Calculated properties

crystal, symmetry, case, functional, remark, d(Ru–Al) of the most stretched bond at tensile strain ε = 30% [Å]
ruthenium monoaluminide, No. 221, "uniaxial tension along [111] superimposed on a constant hydrostatic pressure of 4 GPa, other stress components relaxed, stress and strain relative to the hydrostatic state", r²SCAN, "run without spin, though a magnetic state lies lower at the highest stress; past the first instability in r2SCAN", 3.337